First-principles data

Crystal	Symmetry	Method	Bulk modulus [GPa]
Co3Al3Si4	#229	DFT (r2SCAN)	160